Computed values

DD-PBE0 on HSE06 geometries predicts that Lu on Hf's site next to Zr on Hf's site in monoclinic HfO2 (P21/c) (charge +1, spin 1, about C1 symmetry, nucleus: Lu with 7 O at 2.13 to 2.43 Å, part of the defect, 2.25 Å from the atom with the most spin) has a spin density integrated over the atom's Voronoi cell of 0.008 electrons.
RPBE//rev-vdW-DF2 predicts that SiH3SiHSiH3* on Co/Si-terminated CoSi(100) bearing 3.2 pre-adsorbed N,N′-dimethylacetamidinate (Me-amd) ligands per nm² (1.56 nm² cell, Me-amd: N,N'-dimethylacetamidinate) (remark: the same calculation in rev-vdW-DF2 missed its lab check on clean surfaces; the layer has a lower arrangement that the search missed) has an E_form using SiH4 gas and H2 gas as references of 2.50 eV.
HSE06 on r²SCAN+rVV10 geometries predicts that monoclinic (P21/c) HfO2 with Er on 6.25% of the cation sites and compensating vacancies on 1.56% of the O sites (clamped to the polar phase's (111) plane at -2% biaxial strain, in its own lowest orientation, one quasi-random Hf30Er2O63 cell) (remark: not checked against measurements; the monoclinic phase is strongly distorted) has a relative energy with respect to the ferroelectric Pca2_1 film of -26.6 meV per formula unit.
RPBE gives a single Mn adatom on Ir(111) under 3% of biaxial compression (remark: the same calculation in r2SCAN+rVV10 missed its lab check on metal adatoms) an energy change on adsorbing an isolated atom on the surface (negative if bound) of -3.165 eV.
RPBE//rev-vdW-DF2 gives HCHO* → CH2* + O* on Ru(0001) at an hfac precoverage of 1.3 nm⁻² (1.59 nm² cell, hfac: hexafluoroacetylacetonate) a reaction barrier measured from the adsorbed reactant of 0.94 eV and a reverse activation barrier from the separately adsorbed products of 2.10 eV.
PBEsol on HSE06 geometries gives a silicon atom occupying an aluminum lattice site complexed with a chlorine atom occupying an oxygen lattice site in alpha-Al2O3 (R-3c) (charge +1, spin 1/2, about C1 symmetry, nucleus: Al with 5 O at 1.78 to 2.01 Å and 1 Cl at 2.12 Å, 4.1 Å from the atom with the most spin) (remark: this charge is never the stable one) a ²⁷Al CQ of -5.33 MHz and a spin density integrated over the atom's Voronoi cell of 0.011 electrons.
r²SCAN+rVV10 gives an iridium atom occupying a gallium lattice site in GaAlSb2 (P-4m2) (chemically ordered alloy) a closest iridium–antimony distance, charge state +1 of 2.56 Å and a displacement of Ir from the lattice site in charge state +1 of 0.03 Å.
r²SCAN+rVV10 gives the reaction W-O + HF → W-F + H-O of one molecule with one W-O bond in a-WO3 (pre-reaction complex at a representative 1.94 Å W–O bond, attacked W coordinated by 6 O, leaving O by 2 W at 121° to that bond) (remark: a learned potential made the glass; its cells are open ones, with large voids) an atoms-in-molecules (AIM) charge on the W undergoing attack of 3.04 e, a Bader charge q(O) of the leaving atom of -1.02 e, a partial charge (Bader) on the molecule's F of -0.78 e and a transferred-H Bader charge of 0.76 e.
ωB97M-V with measured sublimation enthalpies and rev-vdW-DF2's formation energy of the solid gives the reaction 5 Ti(N(CH3)2)4(g) + 3 SiH4(g) → Ti5Si3(s) + 20 CH3NCH2(g) + 16 H2(g) (remark: this method missed its lab check) a reaction enthalpy at 298 K of 20.01 eV.
PBE0-D3(BJ)//ωB97X-D3(BJ) predicts that Cu(acac)2 + O → Cu(CH3C(O)CHC(CH2)O)(acac) + OH in the gas phase (acac: acetylacetonate) (remark: the same calculation in ωB97M-V missed its lab check on transition metals' reaction enthalpies) has a molar reaction enthalpy ΔrH at T = 298 K of -42.5 kJ/mol.
transition-state theory on PBEsol predicts that an isolated Mg adatom on fully H-terminated diamond(111), one H per top C atom (remark: the same calculation in r2SCAN+rVV10 missed its lab check on barriers; a barrier under about 0.01 eV isn't resolved; the prefactor is assumed, and may be tenfold off; only a scale, as the barrier is under 3 kT) has a surface-diffusion hop rate per path, lowest-barrier direction, 25 °C of 6.2e+12 s⁻¹, a surface-diffusion hop rate per path, lowest-barrier direction, 100 °C of 7.8e+12 s⁻¹, a surface-diffusion hop rate per path, lowest-barrier direction, 250 °C of 1.1e+13 s⁻¹ and a surface-diffusion hop rate per path, lowest-barrier direction, 400 °C of 1.4e+13 s⁻¹.
HSE06 on r²SCAN geometries gives an O atom (bonded to 2 In, 1 Ga and 1 Zn; to 1 In, 1 Ga and 1 Zn without the defect; 3.95 Å from the defect) at an O vacancy (charge +2; the missing O was bonded to 1 In, 1 Ga and 1 Zn; nearest metals Ga at 1.9 Å, Zn at 2.1 Å, In at 3.0 Å, In at 3.1 Å and In at 3.4 Å) in amorphous In-Ga-Zn-O (In:Ga:Zn = 1:2:1) (remark: such values missed their lab check; a learned potential made the glass; the structure isn't a minimum in HSE06; includes a lasting rearrangement of the glass) a C_Q (e²qQ/h) of ¹⁷O of 3.63 MHz.